First-principles data

## Sr2MgPd2Al (Ibam)
r²SCAN results
unscreened plasma energy of free electrons: 4.08 eV
least unscreened plasma energy over polarisations: 2.44 eV
lowest plasmon: 7.33 eV
plasmonic quality −ε1/ε2 at 633 nm: 1.0
sunlight absorbed by an opaque piece: 31 %
daylight through a 10 nm film: 42 %